Computed values

rev-vdW-DF2 predicts that an ordered monolayer of the phosphonic acid C11H25O4P (R-PO(OH)2 → RPO3H* + H*, R = 11-hydroxyundecyl, H* on a surface anion) on pristine (001) facet of monoclinic-phase WO3 (3.69 molecules per nm², 2 per cell) (remark: this kind of calculation missed its lab check; such changes were mostly too negative; protons moved, so the layer isn't quite the equation's product) has a work function shift ΔΦ on coating (vacuum-level step, excluding band bending) of -1.78 eV.
optB88-vdW on rev-vdW-DF2 geometries gives an ordered monolayer of the thiol C6H6S (R-SH → RS* + H*, R = phenyl, H* on a surface anion) on clean α-Al2O3(0001) surface (5.11 molecules per nm², 2 per cell) (remark: this kind of calculation missed its lab check; such changes were mostly too negative) a work function shift ΔΦ on coating (vacuum-level step, excluding band bending) of 0.52 eV.
BEEF-vdW on rev-vdW-DF2 geometries predicts that an ordered monolayer of the sulfonic acid C18H38O3S (R-SO3H → RSO3* + H*, R = octadecyl, H* on a surface anion) on pristine (001) facet of monoclinic-phase HfO2 (2.53 molecules per nm², 2 per cell) (remark: this kind of calculation missed its lab check; such changes were mostly too negative; includes a rearrangement of the surface) has a work function shift ΔΦ on coating (vacuum-level step, excluding band bending) of -1.21 eV.
BEEF-vdW on rev-vdW-DF2 geometries predicts that an ordered monolayer of the carboxylic acid C9H18O2 (R-COOH → RCOO* + H*, R = octyl, H* on a surface anion) on clean Cu2O(111) (4.84 molecules per nm², 3 per cell) (remark: this kind of calculation missed its lab check; such changes were mostly too negative; a non-stoichiometric surface may be more stable; not every molecule is bonded to the surface; protons moved, so the layer isn't quite the equation's product; includes a rearrangement of the surface) has a work function shift ΔΦ on coating (vacuum-level step, excluding band bending) of -1.40 eV.
BEEF-vdW on rev-vdW-DF2 geometries predicts that an ordered monolayer of the phosphonic acid C8H19O3P (R-PO(OH)2 → RPO3* + H2, R = octyl) on clean Cu(111) (4.55 molecules per nm², 1 per cell) (remark: this kind of calculation missed its lab check; such changes were mostly too negative) has a coating-induced work function change of -0.95 eV.
optB88-vdW on rev-vdW-DF2 geometries gives an ordered monolayer of the phosphonic acid C10H6F17O3P (R-PO(OH)2 → RPO3* + H2, R = 1H,1H,2H,2H-perfluorodecyl) on clean Ru(0001) (3.17 molecules per nm², 2 per cell) (remark: this kind of calculation missed its lab check; such changes were mostly too negative; noisy by about 0.05 eV) a coating-induced work function change of 0.87 eV.
r2SCAN+rVV10 on rev-vdW-DF2 geometries predicts that an ordered monolayer of the phosphonic acid C12H27O3P (R-PO(OH)2 → RPO3* + H2, R = dodecyl) on clean Co(0001) (4.76 molecules per nm², 1 per cell) (remark: this kind of calculation missed its lab check; such changes were mostly too negative) has a coating-induced work function change of -1.87 eV.
BEEF-vdW on rev-vdW-DF2 geometries predicts that an ordered monolayer of the alcohol C12H26O (R-OH → RO* + H*, R = dodecyl, H* on a surface anion) on pristine (-111) facet of monoclinic-phase ZrO2 (2.25 molecules per nm², 1 per cell) (remark: this kind of calculation missed its lab check; such changes were mostly too negative) has a work function shift ΔΦ on coating (vacuum-level step, excluding band bending) of -0.48 eV.
optB88-vdW on rev-vdW-DF2 geometries gives an ordered monolayer of the alkyne C10H18 (Si-H* + R-C≡CH → Si-CH=CHR*, R = octyl) on Si(100)-(2×1), with one H on each dimer atom (3.38 molecules per nm², 2 per cell) (remark: this kind of calculation missed its lab check; such changes were mostly too negative) a work function shift ΔΦ on coating (vacuum-level step, excluding band bending) of -0.90 eV.
optB88-vdW on rev-vdW-DF2 geometries gives an ordered monolayer of the phosphonic acid C12H27O3P (R-PO(OH)2 → RPO3* + H2, R = dodecyl) on bare Ta(110) (4.35 molecules per nm², 1 per cell) (remark: this kind of calculation missed its lab check; such changes were mostly too negative; noisy by about 0.05 eV) a coating-induced work function change of -2.11 eV.
BEEF-vdW on rev-vdW-DF2 geometries gives an ordered monolayer of the phosphonic acid C10H6F17O3P (R-PO(OH)2 → RPO3* + H2, R = 1H,1H,2H,2H-perfluorodecyl) on clean TiN(100) (3.74 molecules per nm², 2 per cell) (remark: this kind of calculation missed its lab check; such changes were mostly too negative) a coating-induced work function change of 2.93 eV.
BEEF-vdW on rev-vdW-DF2 geometries predicts that an ordered monolayer of the thiol C12H26S (R-SH → RS* + H*, R = dodecyl, H* on a surface anion) on bare rutile SnO2(110) (4.66 molecules per nm², 2 per cell) (remark: this kind of calculation missed its lab check; sensitive to the slab's thickness; such changes were mostly too negative; the slab's gap closes, so charge may pass between its sides) has a work function shift ΔΦ on coating (vacuum-level step, excluding band bending) of -2.34 eV.
optB88-vdW on rev-vdW-DF2 geometries predicts that an ordered monolayer of the phosphonic acid C8H19O3P (R-PO(OH)2 → RPO3* + H2, R = octyl) on clean W(110) (3.54 molecules per nm², 1 per cell) (remark: this kind of calculation missed its lab check; such changes were mostly too negative; noisy by about 0.05 eV) has a coating-induced work function change of -1.56 eV.
BEEF-vdW on rev-vdW-DF2 geometries predicts that an ordered monolayer of the silanetriol C11H26O4Si (O-H* + R-Si(OH)3 → O-Si(OH)2R* + H2O, R = 11-hydroxyundecyl) on (0001) face of beta-Si3N4 covered with 6.0 OH and 6.0 NH per nm² (2 molecules per nm², 1 per cell) (remark: this kind of calculation missed its lab check; such changes were mostly too negative; the silanes aren't cross-linked) has a work function shift ΔΦ on coating (vacuum-level step, excluding band bending) of -0.78 eV.
r2SCAN+rVV10 on rev-vdW-DF2 geometries gives an ordered monolayer of the amine C12H27N (R-NH2 → RNH2*, R = dodecyl) on clean Mo(110) (3.58 molecules per nm², 1 per cell) (remark: this kind of calculation missed its lab check; such changes were mostly too negative) a coating-induced work function change of -2.43 eV.
r2SCAN+rVV10 on rev-vdW-DF2 geometries predicts that an ordered monolayer of the sulfonic acid C8H18O3S (R-SO3H → RSO3* + H*, R = octyl, H* on a surface anion) on bare (101)-oriented anatase TiO2 substrate (5.17 molecules per nm², 2 per cell) (remark: this kind of calculation missed its lab check; such changes were mostly too negative) has a work function shift ΔΦ on coating (vacuum-level step, excluding band bending) of -0.81 eV.